DFT results

compound	symmetry	system	method	remark	result
gas-phase TS for protolytic formation of W(CH₃S)Cl₅ from WCl₆ and CH₃SH with release of HCl	-	singlet path	ωB97X-V	-	d(H–Cl) of the forming bond 1.46 Å; MBO(H···Cl) for the bond being formed 0.57
Mn diffusion along the Σ13 (431)[-111] symmetric tilt grain boundary in fcc Cu	-	-	PBEsol	the same calculation in r2SCAN missed its lab check	energy of substitutional Mn above the most favourable Mn configuration there 0.00 eV; substitutional manganese–copper vacancy pair energy relative to the most stable manganese state there 0.18 eV; E(Mn interstitial or interstitialcy) − E(most stable Mn state there) 0.22 eV
rutile GeO₂ (P42/mnm) containing 2.2×10²¹ cm⁻³ substitutional Zr on Ge sites (6.25% site fraction)	-	periodic array of neutral dopants, at the undoped r2SCAN lattice, no spin-orbit coupling	r2SCAN	not checked against measurements	doped-to-undoped conduction band velocity ratio at the filling level for one electron per dopant, corrected for supercell band folding 0.88; Bloch character of the unfolded conduction band at the filling level for one electron per dopant atom 76 %; Zr-derived fraction of the conduction band (CB) at the nominal Fermi level for one electron per impurity 8.3 %; contribution of the replaced host atom to the conduction band before doping, at the Fermi level for one electron per dopant 3.3 %
normal As–As bond in the vicinity of the In₀.₅Ga₀.₅As(001)/Al₂O₃ interface (In₀.₅Ga₀.₅As with As termination)	-	1.2 Å into the In0.5Ga0.5As from interface 2, the lower As-terminated (001) face of In0.5Ga0.5As against Al2O3, total charge 0, reaction: among the atoms of As-As + HF, a step that breaks As-H, As-As and Al-F and forms As-As, As-H, Al-O, Al-F, O-Al and Al-F	r2SCAN	one path at one site in one model; a more direct path may be much lower; not checked against measurements	activation barrier in the forward direction 1.21 eV; reverse activation energy 2.15 eV
single Ca atom on free-standing monolayer 1H-MoSe₂ with a V_MoSe3 vacancy complex (one Mo and three neighbouring Se, cut from the upper face)	-	at the transition state for passing through	r2SCAN+rVV10	the saddle is unconfirmed	out-of-plane position relative to the sheet centre plane -0.48 Å; Bader charge on the Ca atom 1.39 e; μ_Ca (Hirshfeld) 0.00 Bohr magnetons; N↑ − N↓ 0.0 Bohr magnetons; shortest calcium–selenium distance 2.73 Å; shortest calcium–molybdenum distance 3.19 Å
monoclinic HfO2	P21/c	Ca on Hf's site next to F on O's site, charge 0, spin 1/2, on the O site with 3 Hf at a mean 2.08 Å, about C1 symmetry, nucleus: Hf with 7 O at 2.04 to 2.24 Å, 3.19 Å from the atom with the most spin	HSE06	this charge is never the stable one; the isotropic part lacks core polarization	isotropic hyperfine coupling constant of ¹⁷⁷Hf -5.84 MHz; ¹⁷⁷Hf anisotropic hyperfine parameter b (A∥ = a + 2b) -0.24 MHz
cassiterite (SnO₂)	-	Fe hopping between interstitial positions, path: the lowest for long-range travel along one line, charge +3	PBEsol	the supercell may bias an open shell's anisotropy; not checked against measurements	strain derivative of the migration barrier for biaxial strain in the (001) plane (tensile positive) -27 meV/%; slope of the hopping barrier versus tensile strain for uniaxial loading along [100] -5 meV/%
amorphous organosilica (SiCOH) with a quarter of its siloxane linkages replaced by Si-CH₂-Si (represented by Si₃₂C₁₆O₄₈H₃₂)	-	reaction Si-O + H2S → Si-SH + H-O of one molecule with one Si-O bond, at one 1.62 Å bond picked as typical, with the attacked Si bonded to 4 O, and the leaving O to 2 Si at an angle of 136° to the bond, with the molecule beside it, before it reacts	r2SCAN+rVV10	the glass is a bond-switching model	net charge on the attacked Si by Bader partitioning 3.26 e; q_Bader(leaving O) -1.64 e; net Bader charge on the reacting molecule's S 0.03 e; transferred-H Bader charge 0.02 e
CF3C(O)O adsorbed on Ir(111) precovered with 7.8 F per nm²	-	1.03 nm² cell	rev-vdW-DF2	-	net QTAIM charge on the adsorbate -0.37 e; change in surface work function after adsorption -0.19 eV; harmonic ν_max of the adsorbate 1495 1/cm
ZrHfO₄	P1̄	Zr-site Pd (PdZr), an ordered alloy	HSE06	a further charge may be stable	maximum stable charge state, q_max 0.00 e; lowest stable charge state -4 e
amorphous In-Ga-Zn oxide (In:Ga:Zn = 1:3:2)	-	O atom (of those within 4 Å) whose 1s level changes most at an O vacancy holding one H (charge -1; with two electrons trapped on metals)	HSE06 on r2SCAN geometries	such values missed their lab check; a learned potential made the glass; some sites may ionize in a larger cell; some sites aren't minima in HSE06; some sites include a lasting rearrangement of the glass; most sites are probably less stable than at charge +1	mean absolute nuclear quadrupole coupling constant C_Q of oxygen-17 across 26 sites 4.36 MHz; ¹⁷O C_Q magnitude (min of 26 sites) 2.07 MHz; max abs(C_Q) of ¹⁷O over 26 sites 6.49 MHz; 1σ width of the distribution of oxygen-17 quadrupolar coupling (C_Q) magnitudes over 26 sites 1.17 MHz; mean magnitude of the ¹⁷O quadrupolar coupling constant C_Q over the 7 sites coordinated by 2 Ga and 1 Zn 5.07 MHz; mean magnitude of the ¹⁷O quadrupolar coupling constant C_Q over the 3 sites coordinated by 1 Ga and 2 Zn 5.32 MHz
clean (010)-oriented NiSi surface (Pnma convention, b shorter than a and c)	-	intact adsorbed AlMeCl2, coverage 0.89 per nm²	r2SCAN on r2SCAN+rVV10 geometries	the thin slab distorts; the surface is metastable, as it has a lower form; at best metastable, as a reacted form is lower	work function of the adsorbate-covered surface 4.71 eV
a shorted capacitor of polar (Pca21) ZrO2 (001) between Al(110) electrodes	-	8 cation planes thick, fcc Al strained to fit the film, abrupt single-domain model, polarization counted from cubic fluorite, polarized from bottom to top, with one O moved from the film's outermost layer into the electrode at the bottom interface, one per 80 Å², neutral cell	PBEsol with a finer k-mesh on r2SCAN+rVV10 geometries	the same calculation in r2SCAN+rVV10 missed its lab check; the electrode is strained by up to 6.5%; an electrode reconstructed	film-to-electrode O transfer energy ΔE 0.86 eV
the aqueous cleavage of the Si-N bond of Si(NH2)F2-NHSiH3 (a cluster model of silicon nitride) by H2PO4⁻	-	3 further explicit waters, etchant at 1 mol/L, associative path	B3LYP-D4/C-PCM	this method missed its lab check; probably overstates the barrier, as another protonated group would leave first; ωB97M-V's Si-N barriers are far below those from measured etch rates	ΔG at 25 °C from the lower to the upper of the two points defining the ωB97M-V barrier 32.4 kJ mol⁻¹
MgZn3Se4	P-43m	Ir on Zn's site, an ordered alloy	HSE06	-	lowest stable charge state -1 e
AlTi₂C	P6₃/mmc	MAX-phase structure, in shear on (0001) along [2-1-10], other stresses relaxed	r2SCAN	-	d_min(Ti–Al) at peak stress (neighbor pairs of the unstrained lattice) 2.78 Å; longest Ti-Al distance at maximum stress among pairs that are neighbours in the undeformed lattice 3.22 Å; d_min(Ti–C) at peak stress (neighbor pairs of the unstrained lattice) 2.07 Å; longest Ti-C distance at maximum stress among pairs that are neighbours in the undeformed lattice 2.13 Å; minimum Al–Al distance at maximum stress among atoms that are neighbors in the unstrained crystal 3.04 Å; length of the longest original Al–Al bond at the stress maximum 3.06 Å
hydroxylated hexagonal La2O3(0001), with 10.0 OH per nm²	-	C atom (in C2H5Zn; bonded to 2 H, C and Zn) of the adsorbed product of the step O-H* + ZnEt2 → O-ZnEt* + C2H6, coverage 0.83 per nm²	r2SCAN ΔSCF on r2SCAN+rVV10 geometries	not checked against measurements; one of several forms of this termination; the surface is metastable, as it has a lower form; the product may have lower forms; a little less sure, as it converged slowly	C 1s XPS binding-energy shift relative to C bonded to 2 H, C and Zn in gas-phase DEZn -2.00 eV; final-state (screening) part of the C 1s shift (relative to C bonded to 2 H, C and Zn in gaseous ZnEt2) -0.88 eV
amorphous In-Ga oxide (In:Ga = 1:1)	-	Ga atom (bonded to 4 O at 1.83 to 1.87 Å), defect-free, quenched sample 5	r2SCAN with semicore states	such values missed their lab check; a learned potential made the glass; the sign means little, as η is near 1	⁷¹Ga quadrupolar coupling constant C_Q -9.7 MHz
4H-SiC (P63mc) doped with titanium to 1.3×10²¹ cm⁻³ (2.78% of the carbon sites)	-	periodic array of neutral dopants, site beside 4 Si (quasi-cubic), at the undoped r2SCAN lattice, site symmetry m, no spin-orbit coupling	LAK on r2SCAN geometries	not checked against measurements	calculated centroid of the lowest in-gap impurity band above the VBM 1.10 eV; calculated low-energy edge of the first impurity band in the forbidden gap, referenced to the valence band edge 0.99 eV; calculated upper edge of the lowest in-gap impurity band above the VBM 1.20 eV; fractional occupation of the lowest impurity band within the gap 100 %; Ti-projected weight of the lowest gap impurity band 45 %; Ti neighbor projection of the lowest in-gap impurity band 26 %
wurtzite GaN	P6₃mc	pair made of Ga-site Li and a F interstitial defect (Li_{Ga}–Fᵢ), net spin 0 μB at charge -1 and 1 μB at charge -2	r2SCAN	a lower electronic state was found; from an extrapolated curve; such values missed their lab check	E_rel (q = -2, from the q = -1 geometry) 3.40 eV
HCOOH* → HCOO* + H* on Rh(111) at a MeCp precoverage of 1.9 nm⁻²	-	1.57 nm² cell	harmonic transition-state theory on r2SCAN+rVV10//rev-vdW-DF2	the same calculation in rev-vdW-DF2 missed its lab check on clean surfaces' barriers; any barrier to entering the layer is left out; the slab's lower magnetic state isn't used	log10(reaction probability per collision from the gas) at 300 °C, site blocking by the layer ignored 0.0
an O vacancy in amorphous In-Al-Zn oxide (In:Al:Zn = 3:1:2)	-	21 sampled sites that can trap electrons, Fermi level at the conduction band minimum	HSE06 (relaxed in HSE06)	a learned potential made the glass; not checked against measurements	percentage of sites whose stable charge state is +2 67 %; percentage of sites whose stable charge state is 0 33 %
B on Ti's site in amorphous TiB2	-	mean over sites	RPBE on r2SCAN geometries	not checked against measurements; a learned potential made the glass; some hops don't start from their lowest state; some hops end in hardly any well; sites were chosen for an easy hop of the host's atom	vacancy-mediated migration barrier into an adjacent Ti vacancy 0.72 eV
amorphous In-Zn mixed oxide with a molar In-to-Zn ratio of 2:1	-	O atom (bonded to 2 In and 2 Zn; 3.31 Å from the defect) at interstitial H (charge -1; as a hydroxyl; nearest metals Zn at 2.4 Å, In at 2.5 Å, Zn at 2.6 Å, In at 2.8 Å and In at 3.1 Å)	r2SCAN	such values missed their lab check; a learned potential made the glass; metals trap two of the electrons, and in HSE06 such forms are almost never as stable as charge +1; includes a lasting rearrangement of the glass	C_Q (e²qQ/h) of ¹⁷O 2.29 MHz; EFG asymmetry parameter η 0.54